Calculations on the (001) face of Au₃Ag₂Zn₂ (space group No. 12) (18.9 Å thin film) with HSE06 hybrid DFT (remark: doubtful: it includes the strain energy of another functional's geometry) yield a surface energy per unit area of 1.18 J/m².
Calculations on CaMg₅La₄ (space group No. 123) with GGA-PBEsol yield a DOS near E_F (about ±0.2 eV) of 0.959 states/eV per atom, a G_VRH of 20.64 GPa, an E_VRH of 51.40 GPa, a second-order elastic constant C11 of 45.35 GPa, a second-order elastic constant C12 of 30.14 GPa and a second-order elastic constant C13 of 26.16 GPa.
With HSE06 hybrid DFT, we obtain for the (11-20) surface of MgYAlGe2 (space group P3m1) (6.4 Å film) a computed band gap of 0.19 eV.
Calculations on the (100) surface of CuCN2 (space group Cmcm) (4.5 Å film) with r2SCAN meta-GGA yield an electron work function of 5.76 eV.
With r2SCAN meta-GGA, we obtain for a neutral Ni vacancy (site 3 of 3) in MnFe₅Pd₃Ni₃ (space group No. 8) (36-atom simulation cell, with respect to the elemental phases) a formation enthalpy of 1.86 eV.
Calculations on Au₂CuAgGe₈P₈ (space group No. 3) with HSE06 hybrid DFT (remark: doubtful: it includes the strain energy of another functional's geometry) yield a formation energy of 0.20 eV/atom.
Calculations on the (010) face of ordered CdS₀.₆Se₀.₄ (space group No. 44) (10.5 Å thin film) with r2SCAN meta-GGA yield an IP of 6.08 eV.
With DFT-LDA, we obtain for In8Ga (space group I4/mmm) (remark: doubtful) a DOS near E_F (about ±0.4 eV) of 0.405 states/eV per atom.